First-principles data

When Na2UF8 (I4/mmm, #139) (biaxially strained by +1.2% in the (001) plane) is calculated with TASK, the calculated VBM–CBM gap is 3.8 eV.
When KAgHgS2 (C2/m, #12) (biaxially strained by -3% in the (010) plane) is calculated with evGW@r2SCAN, the calculated VBM–CBM gap is 1.2 eV.
We ran r²SCAN on ordered Sn0.5Ge0.5Se0.125S0.125Te0.75 (Pm, #6) and found that its calculated VBM–CBM gap is 0.5 eV.
When ordered Hg0.375Zn0.625S0.625Se0.375 (P3m1, #156) (biaxially strained by -0.5% in the (0001) plane) is calculated with SOGGA, the calculated VBM–CBM gap is 0.0 eV.
When YGa3 (Pm-3m, #221) is calculated with rev-vdW-DF2, the calculated VBM–CBM gap is 0.0 eV.
When ordered NbAs0.5P0.5 (Cm, #8) (ε_[001] = +1.5%, uniaxial) is calculated with AM05, the calculated VBM–CBM gap is 0.0 eV.
When In2Tl2Al3Bi7 (R3m) is calculated with r²SCAN, the calculated VBM–CBM gap is 0.0 eV.
We ran vdW-DF-cx on HfSn3S8 (P3m1, #156) (at the lattice parameters of TiSn3S8) and found that its calculated VBM–CBM gap is 1.0 eV.